Simulation summary

rev-vdW-DF2 gives Sn_5/h-BN monolayer (lowest-energy structure found, unreacted with the surface) (remark: the same calculation in r2SCAN+rVV10 missed its lab check; the program warned about an electronic state) a per-atom atomization energy of the supported cluster, to free atoms and the bare surface of 2.58 eV.
r2SCAN+rVV10 gives a 5-atom Bi cluster on Ru(0001), with a full layer of H in fcc hollows (lowest form found, unreacted with the surface) (remark: this method missed its lab check; a larger cell may hold a lower, longer shape) a per-atom atomization energy of the supported cluster, to free atoms and the bare surface of 2.64 eV and a reaction energy for dissociation into adsorbed fragments of 3 and 2 atoms of -1.27 eV.